Computed values

Calculations on MoO2Cl2 adsorbed on Ge(111), with one H on each top Ge atom (coverage 0.80 per nm², intact) with r²SCAN+rVV10 yield a closest nonbonded contact between adsorbate Mo and surface H of 2.59 angstrom, a largest adsorption-induced change in Mo-Cl bond length of 0.008 angstrom and a largest adsorption-induced change in Mo-O bond length of 0.006 angstrom.